Calculated properties

With PBEsol, we obtain for the band of the bend of NH bonded to Hf and two Si (the higher in wavenumber of 2 such; one mode per cell) at the reacting site after the step N-H* + Hf(NMe2)4 → N-Hf(NMe2)3* + HNMe2 on amorphous Si3N4 with 4.3 NH2/nm² and 4.3 NH/nm² (cell area 1.2 nm²) (remark: not checked against measurements; one small patch, and a learned potential made the glass; the product may have lower forms) a surface-normal component of the infrared intensity per cell of 0.1 km/mol.
With PBE0-D3(BJ)/SMD//B3LYP-D4 with no outer waters and a literature proton hydration energy, we obtain for the aqueous equilibrium [Ce(C2H7O7P2)(H2O)6]²⁺ ⇌ [Ce(C2H6O7P2)(H2O)6]⁺ + H⁺ (ligand, in any protonation state: 1-hydroxyethane-1,1-diphosphonate) (remark: the same calculation in ωB97M-V/SMD missed its lab check; the method's mean absolute error on like measurements is 4.1 log units) an acid dissociation exponent at 25 °C of 1.1.
Calculations on a W atom occupying a Zn lattice site in zinc orthostannate (space group P4122, #91) (Wyckoff 4a site, 6-fold coordinated by O, mean neighbour distance 2.13 Å) with DD-RSH-CAM (remark: a lower state may be missing; spin-orbit coupling matters here, and is left out; less sure for a partly filled d or f shell; the host's gap may be too wide) yield a (4+/3+) charge transition level above the VBM of 2.23 eV, a (4+/3+) charge transition level below the CBM of 2.55 eV, a (3+/2+) charge transition level above the VBM of 3.16 eV and a (3+/2+) charge transition level below the CBM of 1.62 eV.
With r²SCAN, we obtain for vacancy-assisted Mn migration in niobium mononitride (space group P-6m2, #187) (on the N sublattice, in a pair with one N vacancy) a QTAIM (Bader) net atomic charge of Mn at the saddle point of -0.82 e, a μ(Mn) at the transition state of 0 Bohr magnetons, a relaxation volume at the saddle point of 11.8 Å^3, a minimum Mn-N distance at the transition state of 2.14 Å and a minimum Mn-Nb distance at the transition state of 2.21 Å.
Calculations on a regular C-O bond near the SiO2/4H-SiC(1-100) interface (0.4 Å into the amorphous SiO2 from interface 1, total charge 0, reaction: C-O + H2O → C-OH + H-O) with HISS (remark: one path at one site in one model; may include a change elsewhere in the stack; the reactants have a lower arrangement; the products have a lower arrangement; not checked against measurements) yield an energy change of the reaction (products minus reactants) of 0.61 eV.
Calculations on an Ar interstitial in cobalt aluminide (space group Pm-3m, #221) (preferred site, Ar with 2 Co and 4 Al as neighbors, referenced to gas-phase Ar) with r²SCAN+rVV10 on rescaled r²SCAN geometries (remark: not checked against measurements; run without spin, though r2SCAN would give the crystal moments; the small cell strains the interstitial, raising its energy) yield a dissolution energy neglecting zero-point vibrations of 13.98 eV and an E_sol incl. r2SCAN ZPE of 14.05 eV.
With ωB97M-V/SMD//B3LYP-D4, we obtain for the aqueous cleavage of the Ti-O bond of Ti(OH)3-OTi(OH)3 (a cluster model of TiO2) by acid hydrolysis with H3O⁺ (6 further explicit waters, etchant at 1 mol/L, hydrolysis) (remark: this method missed its lab check; the metal has fewer neighbors than in many solids, so may react far more easily than its film; the metal may hold too few waters; ωB97M-V's barriers on metals are below measured ones; forms with a further bridge, which can be much lower, were left out) a maximum Gibbs energy rise from the reactants or any minimum to a later transition state at 25 °C of 52.3 kJ/mol and a decadic logarithm of the Eyring–Polanyi rate per bond in s⁻¹ at 25 °C with etchant at 1 mol dm⁻³ of 3.6.
Calculations on HNMe2 adsorbed on zinc-blende ZnS(110), with one H2S for each top Zn, a third of them split into SH and H (adsorbed as the whole molecule, 0.82 per square nanometre) with r²SCAN+rVV10 (remark: the surface is metastable, as it has a lower form; at best metastable, as a reacted form is lower in r2SCAN+rVV10) yield a length of the shortest N-H···S H-bond, measured from the adsorbate H atom to the acceptor of 2.62 Å.
Calculations on the reaction Ir(CH2CHCH)* → Ir* + CH2CHCH* on Ir(100) with r²SCAN+rVV10//rev-vdW-DF2 (remark: this method puts whole depositions too far uphill) yield a ΔE_rxn (species adsorbed separately) of -0.15 eV.
With LAK on r²SCAN geometries, we obtain for a Ga atom (bonded to 5 O; 2.55 Å from the defect) at interstitial H (charge -1; as a hydroxyl; nearest metals Ga at 2.4 Å, Ga at 2.5 Å, Ga at 2.5 Å, Ga at 2.7 Å and Ga at 2.9 Å) in a-Ga-Zn-O (cation ratio Ga:Zn = 5:1) (remark: such values missed their lab check; a learned potential made the glass; metals trap two of the electrons; includes a lasting rearrangement of the glass) a C_Q(⁷¹Ga) of 20.6 MHz.
With harmonic transition-state theory on rev-vdW-DF2, we obtain for H2* dissociation to 2 H* on Ru(0001) + 3.1 Me-amd/nm² (1.59 nm² cell, Me-amd: N,N'-dimethylacetamidinate) (remark: this method missed its lab check on clean surfaces' barriers; an adsorbed state may be short-lived; no saddle was found on the path) a base-10 logarithm of the forward reaction rate constant in s⁻¹ at 200 °C of 12.9, a base-10 logarithm of the forward reaction rate constant in s⁻¹ at 300 °C of 13.1 and a base-10 logarithm of the forward reaction rate constant in s⁻¹ at 400 °C of 13.1.
With r²SCAN with semicore states, we obtain for an O atom (bonded to 3 Ga at 1.85 to 2.10 Å) in amorphous In-Ga oxide (In:Ga = 1:2) (defect-free, quenched sample 7) (remark: such values missed their lab check; a learned potential made the glass) a nuclear quadrupole coupling constant C_Q of ¹⁷O of 4.77 MHz.